Computed values

We ran r2SCAN+DMFT at 600 K on LaBi3Ni4O12 in P1, #1 and found that its magnetic-ion share of the DOS at whichever edge of that gap has the smaller share is 5 %.
We ran PBEsol+DMFT at 600 K on perovskite CdVO3 in Pnma, #62 and found that its magnetic-ion share of the DOS at whichever edge of that gap has the smaller share is 0.00 %.
We ran PBEsol+DMFT at 600 K on Mn3(PO4)2 in P2_1/c, #14 and found that its magnetic-ion share of the DOS at whichever edge of that gap has the smaller share is 0.00 %.
When Bi2MnTe4 in R-3m, #166 is calculated with PBEsol+DMFT at 600 K, the magnetic-ion share of the DOS at whichever edge of that gap has the smaller share is 0.00 %.
When Zn2Mn3O8 in P6_3mc, #186 is calculated with PBEsol+DMFT at 600 K, the magnetic-ion share of the DOS at whichever edge of that gap has the smaller share is 36 %.
We ran PBEsol+DMFT at 600 K on Co3MnO8 in P6_3mc, #186 and found that its magnetic-ion share of the DOS at whichever edge of that gap has the smaller share is 0.00 %.
We ran r2SCAN+DMFT at 600 K on Mg2RuO4 in P4_122, #91 and found that its magnetic-ion share of the DOS at whichever edge of that gap has the smaller share is 0.00 %.
We ran PBEsol+DMFT at 600 K on KMnPO4 in P-1, #2 and found that its magnetic-ion share of the DOS at whichever edge of that gap has the smaller share is 0.00 %.